Simulation summary

HISS+SOC run on AgZn2GaS4, (100) film, about 11 Å thick ({110} on the underlying tetragonal axes), with O for the outermost S finished: ionization energy = 7.77 eV
DFT-r2SCAN run on As4La2Rh3V in P-4m2, no. 115, neutral La monovacancy (v_La), supercell size: 30 atoms, reference: pure elements finished: formation enthalpy = 4.68 eV
OFR2 run on Si2TaTi2 in P4/mbm, no. 127 finished: electronic DOS in a window of about ±0.2 eV centered on the Fermi energy = 0.439 states/eV per atom
r2SCAN+rVV10 run on CoCs2O4Si in Cmc21, no. 36, B-for-Si substitution (B_Si), 1 out of 4 finished: total spin moment per cell = 13 μB, largest local spin magnetic moment μ_spin = 2.740 μB
DFT-HSE06 run on Br5ClRb2Zr in I4mm, no. 107 finished: ΔEf = -1.89 eV/atom
DFT-HSE06 run on AsAuSn, (11-20) surface slab, thickness ≈ 8 Å, indices referred to the ordered cell, Ag substituted for the outermost Au finished: WF = 4.30 eV
DFT-r2SCAN run on In2LaMgZn in I-4m2, no. 119, (100)-oriented surface, 4.5 Å thin film finished: average nearest-neighbor distance = 2.846 Å, distance between the top and bottom atomic planes of the slab = 3.503 Å, smallest interatomic separation = 2.696 Å
MACE-MPA-0 (machine-learned potential) run on MoCoGe4 in Pmc21, neutral Mo interstitial, 24-atom cell, from the pure elements finished: formation enthalpy = 1.69 eV